Simulation summary

Q: What does r2SCAN+SOC give for NbCo2 in Immm?
A: The net magnetic moment is 0.79 μB/atom.

Task: estimate the rSCAN result for ZnSiN2 in I-42d (+1.2% biaxial strain in the (001) plane).
Answer: computed band gap 3.71 eV

Task: estimate the PBEsol result for Ba2Ca2SiGeSe8 in Pm.
Answer: formation energy -1.35 eV/atom

Task: estimate the rMS-RPBEl result for Ta4TiVN6 in P-6.
Answer: formation energy -1.06 eV/atom

Q: What does LDA (VWN) give for Co6SiGe2 in P-62m?
A: The density of states within about 0.2 eV of the Fermi level is 1.410 states/eV per atom, the spin polarisation near the Fermi level is -49.05 % and the largest spin moment on one atom is 0.755 μB.

Task: estimate the r2SCAN result for MgCoNi2C in P4/mmm.
Answer: lattice constant a 3.807 Å, lattice constant c 3.683 Å, density 6.616 g/cm³ and mean distance to the nearest neighbour 2.028 Å

Q: What does PBEsol give for Cd2Pb2P3Sb in C2?
A: The density of states within about 0.2 eV of the Fermi level is 0.052 states/eV per atom.

Q: What does r2SCAN+rVV10 give for CuIn2Cl4 in C2/m (remark: without LO-TO splitting)?
A: The highest zone-center phonon frequency is 346 cm-1.

Q: What does vdW-DF3-opt2 give for ScHfCu2 in I4/mmm?
A: The formation energy is -0.20 eV/atom.

Task: estimate the PBEsol result for La2PtCuZn4 in Amm2.
Answer: volume 18.8 Å³/atom

Q: What does r2SCAN give for BaMgPF in P4/nmm (remark: without LO-TO splitting)?
A: The highest zone-center phonon frequency is 375 cm-1.

Task: estimate the r2SCAN+SOC result for Cs2NaLiZn2Se4 in C222.
Answer: mean electron effective mass 0.23 m_e

Task: estimate the DSH result for LuOBr in P4/nmm (on the lattice of LaOBr).
Answer: computed band gap 5.34 eV

Task: estimate the r2SCAN result for Ga3AlP2As2 in R3m (+3% biaxial strain in the (11-20) plane, other dimensions held).
Answer: computed smallest direct gap 1.077 eV

Q: What does DD-RSH-CAM give for HgCd5S3Se3 in P3m1?
A: The computed smallest direct gap is 1.590 eV.

Q: What does PBEsol give for Ti2Ge in P-62m?
A: The formation energy is -0.69 eV/atom.

Q: What does MACE-MPA-0 (machine-learned potential) give for Pb2BiNbO6 in C2/m?
A: The lowest optical phonon at the zone centre (negative if imaginary) is -45.14 cm⁻¹.

Q: What does PBEsol give for KSe in Cmce (remark: without LO-TO splitting)?
A: The highest zone-center phonon frequency is 260 cm-1.

Q: What does PBEsol give for Zr2TaRu6Zn3 in Cmmm?
A: The lowest optical phonon at the zone centre (negative if imaginary) is 84.83 cm⁻¹.

Task: estimate the LDA (VWN) result for YAuOSe in Cmme (remark: doubtful).
Answer: hole mass (harmonic mean over directions) 0.296 m_e

Q: What does optB88-vdW give for Cd3ZnSe3Te in Pm?
A: The mean electron effective mass is 0.06 m_e.

Task: estimate the r2SCAN result for FrBiN2 in Fd-3m (remark: without LO-TO splitting).
Answer: highest zone-center phonon frequency 779 cm-1

Task: estimate the LDA result for FeCo2AlC in P4/mmm (-2% biaxial strain in the (100) plane).
Answer: density of states within about 0.2 eV of the Fermi level 0.983 states/eV per atom and largest spin moment on one atom 0.021 μB

Task: estimate the r2SCAN+D3(BJ) result for YHBrI in R3m.
Answer: volume 24.4 Å³/atom